Simulation summary

With r2SCAN+rVV10, we obtain for O2 Sc2 Te1 (space group P2$_1$/m, No. 11) an E$_{hull}$ (compound itself excluded from the hull) of -16 meV per atom.
Calculations on N16 O9 W1 Zr15 (space group R3, No. 146) with DFT (r2SCAN) yield an E$_{hull}$ (compound itself excluded from the hull) of 40 meV per atom.
With DFT (r2SCAN), we obtain for B10 In8 O30 Ru1 Zr1 (space group P1, No. 1) an E$_{hull}$ (compound itself excluded from the hull) of 44 meV per atom.
Calculations on MnB3 (space group C2/m) with DFT (r2SCAN) yield an E$_{hull}$ (compound itself excluded from the hull) of 101 meV per atom and a density of states at the Fermi level of 0.17 per eV per atom.
Calculations on Be1 Bi1 H1 Sr1 (space group R$\bar{3}$m, No. 166) with DFT (r2SCAN) yield an E$_{hull}$ (compound itself excluded from the hull) of 41 meV per atom.
Calculations on ThP2O7 (space group P212121) with DFT (r2SCAN) yield an E$_{hull}$ (compound itself excluded from the hull) of 12 meV per atom.
With DFT (r2SCAN), we obtain for Li18Cd11Sn9SbHS39 (space group P1) an E$_{hull}$ (compound itself excluded from the hull) of 28 meV per atom.
Calculations on Bi1 Ni1 O6 Sr1 Ta1 (space group R3, No. 146) with hybrid DFT (HSE06) (remark: with spin-orbit coupling) yield an E$_{hull}$ (compound itself excluded from the hull) of 61 meV per atom.
Calculations on B4 Be1 W4 (space group Cmcm, No. 63) with DFT (r2SCAN) (remark: with spin-orbit coupling) yield an E$_{hull}$ (compound itself excluded from the hull) of 61 meV per atom.
With DFT (r2SCAN), we obtain for Al6 Ba4 O14 (space group Cmc2$_1$, No. 36) an E$_{hull}$ (compound itself excluded from the hull) of 83 meV per atom and an atomization energy per atom of 5.98 eV/atom.
With DFT (r2SCAN), we obtain for CaMgS2 (space group I41/amd) an E$_{hull}$ (compound itself excluded from the hull) of 47 meV per atom.
With DFT (r2SCAN), we obtain for Ag1 Au1 Se1 (space group P2$_1$/m, No. 11) (remark: with spin-orbit coupling) an E$_{hull}$ (compound itself excluded from the hull) of 36 meV per atom.
With DFT (r2SCAN), we obtain for As1 Nb1 O5 (space group Pnma, No. 62) an E$_{hull}$ (compound itself excluded from the hull) of -44 meV per atom.
With hybrid DFT (HSE06), we obtain for Nd6 O20 P4 Pb1 (space group P$\bar{1}$, No. 2) (remark: with spin-orbit coupling) an E$_{hull}$ (compound itself excluded from the hull) of 43 meV per atom.